Computed values

We ran DFT-PBEsol on PtRuNi2Si4 (space group Pm, No. 6) and found that its electronic density of states near the Fermi level (within about 0.2 eV) is 0.302 states/eV per atom.
We ran PBE+D3 on GeC7 (space group P-6m2, No. 187) and found that its electronic density of states near the Fermi level (within about 0.2 eV) is 0.052 states/eV per atom.
We ran vdW-DF-cx on NbIr3 (space group Pm-3m, No. 221) and found that its electronic density of states near the Fermi level (within about 0.2 eV) is 0.396 states/eV per atom, its mean magnitude of the group velocity on the Fermi surface is 6.129 10⁵ m/s, its G_VRH is 222.3 GPa, its VRH Young's modulus is 550.8 GPa, its c11 is 567.7 GPa and its c12 is 243.2 GPa.
When Co4HfZrSi4 (space group C2/m) (-2.4% biaxial strain in the (001) plane, other dimensions held) is calculated with DFT-PBE, the electronic density of states near the Fermi level (within about 0.2 eV) is 0.520 states/eV per atom, the strain energy per atom is 22.57 meV/atom and the average in-plane stress (σxx + σyy)/2 (tensile > 0) is -12.20 GPa.
When InP (space group P-6m2, No. 187) is calculated with WC, the electronic density of states near the Fermi level (within about 0.2 eV) is 0.495 states/eV per atom and the mean magnitude of the group velocity on the Fermi surface is 8.498 10⁵ m/s.
When cubic SrMoO3 (space group Pm-3m, No. 221) is calculated with DFT (r2SCAN), the electronic density of states near the Fermi level (within about 0.2 eV) is 0.346 states/eV per atom.
We ran DFT (r2SCAN) on Al2B2N3Sb (space group P3m1) (at 5 GPa) and found that its electronic density of states near the Fermi level (within about 0.2 eV) is 0.175 states/eV per atom.
We ran PBE+SOC on Pt3Ag (space group Cmmm) (-1.5% uniaxial strain along [001]) and found that its electronic density of states near the Fermi level (within about 0.2 eV) is 0.869 states/eV per atom.
When ZrMoSiN (space group R3m) (on the lattice of ZrNbSiN) is calculated with DFT-PBE, the electronic density of states near the Fermi level (within about 0.2 eV) is 0.773 states/eV per atom and the mean magnitude of the group velocity on the Fermi surface is 2.807 10⁵ m/s.
When Pt2NiSi6 (space group Immm, No. 71) is calculated with DFT (r2SCAN), the electronic density of states near the Fermi level (within about 0.2 eV) is 0.241 states/eV per atom.
We ran DFT-PBEsol on Ga-I ((100) biaxial strain, ε = +0.5%) and found that its electronic density of states near the Fermi level (within about 0.2 eV) is 0.209 states/eV per atom and its mean magnitude of the group velocity on the Fermi surface is 7.977 10⁵ m/s.
When NbWS4 (space group P-6m2, No. 187) ((0001) plane strained biaxially by +4.5%, remaining dimensions unchanged) is calculated with DFT-PBE, the electronic density of states near the Fermi level (within about 0.2 eV) is 0.484 states/eV per atom.
We ran rSCAN on beta-Zr (space group Im-3m) (at 1.5 GPa) and found that its electronic density of states near the Fermi level (within about 0.2 eV) is 1.701 states/eV per atom and its mean magnitude of the group velocity on the Fermi surface is 4.214 10⁵ m/s.
When TaWS4 (space group P-6m2) is calculated with rev-vdW-DF2, the electronic density of states near the Fermi level (within about 0.2 eV) is 0.384 states/eV per atom.
We ran DFT-PBEsol on ZrPdSi2 (space group Pmc21) (on the lattice of TiPdSi2) and found that its electronic density of states near the Fermi level (within about 0.2 eV) is 0.348 states/eV per atom.
When Nb4N5 (space group I4/m) (-3% biaxial strain in the (100) plane) is calculated with DFT-PBE, the electronic density of states near the Fermi level (within about 0.2 eV) is 0.219 states/eV per atom, the strain energy per atom is 45.77 meV/atom and the average in-plane stress (σxx + σyy)/2 (tensile > 0) is -22.36 GPa.